## tetragonal BaLaTi2N5 (space group P4/mmm)
PET-OMat-S (machine-learned potential) results
V/N: 14 Å³/atom

## ZnSiPBi (space group Cc)
MACE-MPA-0 (machine-learned potential) results
V/N: 25 Å³/atom